First-principles data

## Li4TeS3 in P1
PBEsol results
heat of formation: -0.9 eV atom⁻¹

## Au1 F6 Li1 in R-3
r2SCAN results
heat of formation: -1.6 eV atom⁻¹

## B1 Ca1 Ir1 in P-6m2
rVV10 results
heat of formation: -0.6 eV atom⁻¹

## ScRuRhGa in F-43m
HSE06 results
heat of formation: -0.9 eV atom⁻¹

## Au1 Ca1 Cu2 Y2 in I4mm
r2SCAN results
heat of formation: -0.4 eV atom⁻¹

## Ga2 Pt2 Zn1 in P-3m1
HSE06 results
heat of formation: -0.7 eV atom⁻¹

## ordered Cs<sub>0.5</sub>Rb<sub>0.5</sub>PbCl<sub>3</sub> in Pmn2<sub>1</sub>
rMS-RPBEl results
remark: doubtful: it relaxed to a cell whose proportions differ from the given one's by over 8%
heat of formation: -1.4 eV atom⁻¹

## B2 Ba1 O3 S3 Zr1 in P1
N12 results
remark: doubtful: it includes the strain energy of another functional's geometry
heat of formation: -2.0 eV atom⁻¹

## Mg2 Na2 O7 Si2 in P-31m
MACE-MPA-0 (machine-learned potential) results
heat of formation: -2.7 eV atom⁻¹

## AgHg2InSe3S in Cm
PET-OMat-S+D3(BJ) (machine-learned potential) results
heat of formation: -0.3 eV atom⁻¹

## KIrF<sub>6</sub> (potassium hexafluoroiridate(V)) in R-3m
WC results
heat of formation: -1.9 eV atom⁻¹

## Mo1 Pd10 Ta1 in C2/m
LDA results
remark: doubtful: it includes the strain energy of another functional's geometry
heat of formation: -0.2 eV atom⁻¹

## Ni<sub>2</sub>Ge (dinickel germanide) in P6<sub>3</sub>/mmc
r2SCAN results
heat of formation: -0.2 eV atom⁻¹
experimental value: Ni2Ge (Pnma): formation enthalpy = -110.1 kJ/mol

## Cr1 S4 Sc2 in C2/m
r2SCAN results
heat of formation: -1.8 eV atom⁻¹

## Rh2 Sc2 Zn1 in Immm
WC results
remark: doubtful: it includes the strain energy of another functional's geometry
heat of formation: -0.8 eV atom⁻¹

## Al3 Pd1 Zr2 in R-3m
LDA results
remark: doubtful: it includes the strain energy of another functional's geometry
heat of formation: -0.7 eV atom⁻¹

## K1 Li2 P1 in Fm-3m
PET-OMat-S+D3(BJ) (machine-learned potential) results
heat of formation: -0.5 eV atom⁻¹

## MgCd2O3 in Cc
MACE-MPA-0+D3(BJ) (machine-learned potential) results
heat of formation: -1.7 eV atom⁻¹

## Bi1 Fr1 N2 in Fd-3m
r2SCAN results
heat of formation: 0.9 eV atom⁻¹

## Ga1 O4 Sr2 in I4/mmm
rMS-RPBEl results
heat of formation: -2.0 eV atom⁻¹

## Cu2 Mo1 in P4/mmm
MS-B86bl results
remark: doubtful: it includes the strain energy of another functional's geometry
heat of formation: 0.8 eV atom⁻¹

## Al4SiGe3P4 in Cm
r2SCAN results
heat of formation: -0.4 eV atom⁻¹

## Sb4 Si3 in Fd-3m
PBEsol results
heat of formation: 0.3 eV atom⁻¹

## BaF<sub>2</sub> (barium fluoride) in P-62m
r2SCAN results
heat of formation: -4.2 eV atom⁻¹
experimental value: BaF2 (Fm-3m): formation enthalpy = -287.9 kcal/mol, or -4.162 eV/atom (298 K)

## As1 Cu1 La1 in P6<sub>3</sub>/mmc
optPBE-vdW results
heat of formation: -0.9 eV atom⁻¹

## Cr1 Mo2 S2 Se4 in P3m1
r2SCAN-L results
remark: not the ground state; doubtful: it includes the strain energy of another functional's geometry
heat of formation: -0.7 eV atom⁻¹

## Na1 O2 Rb1 Zn1 in C2/c
r2SCAN+D3(BJ) results
heat of formation: -1.6 eV atom⁻¹

## Co3 Hf1 In3 Ir3 Lu2 in Imm2
PET-OMat-S (machine-learned potential) results
remark: not the ground state
heat of formation: -0.4 eV atom⁻¹

## Al1 Ga2 Sb3 in C222
optB86b-vdW results
remark: doubtful: it includes the strain energy of another functional's geometry
heat of formation: -0.1 eV atom⁻¹

## Cu1 Mo1 Ni1 in I4mm
LDA results
heat of formation: 0.1 eV atom⁻¹

## Hf2 S2 Se4 Sn1 in C2
optB88-vdW results
heat of formation: -1.1 eV atom⁻¹

## ordered In<sub>0.5</sub>Al<sub>1.5</sub>NAs in P3m1
r2SCAN results
heat of formation: -0.4 eV atom⁻¹